## Pt4SSe5Te2 (space group P3m1)
r²SCAN+SOC results
DOS within ~0.4 eV of EF: 0.293 states/eV per atom

## RhCu3Al6 (space group P3m1), (11-20) surface, 8.3 Å film
PBEsol results
E_vac − EF: 4.66 eV

## hexagonal ZrO (space group P-62m), Ga substituting for Zr (6-fold site), 1 in 18
HSEsol results
DOS within ~0.4 eV of EF: 0.135 states/eV per atom

## Mg4La2NiAu (space group Amm2)
MS1 results
remark: doubtful: it includes the strain energy of another functional's geometry
heat of formation: -0.40 eV atom⁻¹

## Pt (space group Fm-3m), (311) surface, 4.7 Å film
r²SCAN+SOC results
remark: doubtful: it includes the strain energy of another functional's geometry
specific surface energy: 1.91 J m-2
expt.: Pt (Fm-3m): mean surface energy 2.28 J/m² (solid at melting point)

## LuPo (lutetium polonide) (space group Fm-3m), (110) surface, 10.9 Å film
r²SCAN results
mean nearest-neighbour distance: 3.052 Å
slab thickness between the outermost nuclei: 9.254 Å
min. internuclear distance: 2.990 Å

## FeCoPdNi (space group P4mm), neutral Co antisite on the Pd site (CoPd), 32-atom cell, from the pure elements
PET-OMat-S (machine-learned potential) results
E_f: 0.04 eV

## In2Ga3Al3Sb8 (space group P1), neutral Ga-on-In antisite (site 1 of 2), 32-atom cell, from the pure elements
PET-MAD-S 1.6+D3(BJ) (machine-learned potential) results
E_f: -0.05 eV

## hcp cobalt, substitutional Hf (HfCo), 1 in 36
r²SCAN+rVV10 results
remark: doubtful: it includes the strain energy of another functional's geometry
substitution energy E_sub: 0.41 eV

## SnTeS4, Ta substituting for Sn in a sheet, 1 in 12
r²SCAN+rVV10 results
remark: doubtful: it includes the strain energy of another functional's geometry
substitution energy E_sub: -1.96 eV

## Ca4AgCuN2 (space group Amm2), (010) surface, 3.5 Å film
optB88-vdW results
electron affinity: 2.29 eV

## Co3PtPd2 (space group C2/m)
PBEsol results
longitudinal wave speed cL in a polycrystal: 5.245 km s⁻¹
shear sound speed (polycrystalline): 2.659 km s⁻¹
Debye temperature ΘD from the average sound velocity: 379.4 K

## La2ScFeO6 (space group P-1), neutral vacancy on the La sublattice (VLa), 30-atom cell, from the pure elements
HSE06 results
remark: not the ground state; doubtful: it includes the strain energy of another functional's geometry
E_f: 11.88 eV

## AgCu7 (space group P4/mmm)
HSE03 results
calculated band gap Eg: 0.00 eV

## Sc2InAl2N5 (space group Imm2)
HSE06 results
calculated band gap Eg: 2.58 eV

## MgZr3Ti2 (space group P4/mmm), (110) surface, 6.4 Å film
r²SCAN results
specific surface energy: 1.61 J m-2

## Hf2InC (hafnium indium carbide) (space group R3m), (11-20) surface, 8.2 Å film
HSE12s results
DOS within ~0.2 eV of EF: 0.502 states/eV per atom

## Ge6SiC (space group P1), neutral Ge vacancy (site 6 of 6), 32-atom cell, from the pure elements
PBEsol results
E_f: 0.91 eV

## Sn3GeSi8 (space group P3m1), P at the Si position (PSi) (site 6 of 8), 1 in 24
HSE06 results
remark: doubtful: the moment doesn't fit the electron count, so bands are partly filled on this k-mesh
calculated E_gap (HOMO-LUMO): 0.000 eV
net μ_spin per cell: 0.501 Bohr magnetons
largest local magnetic moment (spin contribution): 0.021 Bohr magnetons

## Lu12AsPS8 (space group Amm2)
r²SCAN+rVV10 results
DOS within ~0.4 eV of EF: 0.469 states/eV per atom

## SrCoAsO6 (space group P312)
r²SCAN results
remark: doubtful
calculated largest energy gap near the Fermi level: 0.549 eV

## Rh7Co (space group Fm-3m), Ir at the Rh position (IrRh) (next to 12 Rh), 1 in 28
r²SCAN results
remark: not the ground state
DOS within ~0.4 eV of EF: 1.113 states/eV per atom
spin polarization near the Fermi level: -6.87 %
net μ_spin per cell: 16.28 Bohr magnetons
largest local magnetic moment (spin contribution): 2.333 Bohr magnetons

## BaSrLa2Ni2O8 (space group Amm2)
r²SCAN results
remark: doubtful: the cell and its end members may not have kept one structure
energy of mixing ΔE_mix (reference states: SrLaNiO4 and BaLaNiO4, both in space group Cmcm): 3.926 meV per atom

## Sr6AlInO2 (space group Fm-3m)
vdW-DF3-opt2 results
average volume per atom: 27.3 Å³ per atom

## CdAs2 (space group P41212), (001) surface, 10.3 Å film
r²SCAN results
calculated band gap Eg: 1.35 eV
expt.: bulk CdAs2 (tetragonal, I4122): band gap 1.0 eV

## Hg2Zn2SeTe3 (space group Pm), I substituting for Se (site 1 of 2), 1 in 4
HSE06 results
calculated E_gap (HOMO-LUMO): 0.000 eV

## InGa5AlAs7 (space group R3m)
rMS-RPBEl results
calculated largest energy gap near the Fermi level: 0.383 eV
calculated E_gap (HOMO-LUMO): 0.383 eV

## BeCdSe2 (space group Pna21), (100) surface, 16.8 Å film
HSE06 results
calculated band gap Eg: 2.87 eV

## Pt2Cu5 (space group C2/c), (001) surface, 6.8 Å film
PBEsol results
specific surface energy: 2.20 J m-2

## CdAl4Sb4S (space group R3m)
PBEsol results
remark: doubtful: it relaxed to a cell whose proportions differ from the given one's by over 8%
calculated minimum direct band gap: 0.561 eV

## Mn2GeI6 (space group P-31m), free-standing 2D crystal, 1 layer
PBEsol+SOC results
remark: not the ground state
largest local magnetic moment (spin contribution): 4.342 Bohr magnetons
largest single-atom μ_orb (magnitude): 0.027 Bohr magnetons

## Ta3Bi2S6 (space group P63/mcm), Mo at the Bi position (MoBi), 1 in 8
r²SCAN+rVV10 results
DOS within ~0.4 eV of EF: 0.366 states/eV per atom
spin polarization near the Fermi level: 6.55 %
net μ_spin per cell: 2.721 Bohr magnetons
largest local magnetic moment (spin contribution): 2.924 Bohr magnetons